HSE06 hybrid DFT run on Cs2Rb2HFBr2 (space group P2/m) (remark: doubtful: it includes the strain energy of another functional's geometry) finished: Rb4HFBr2–Cs4HFBr2 mixing energy (P2/m endmembers as reference) = 11.79 meV per atom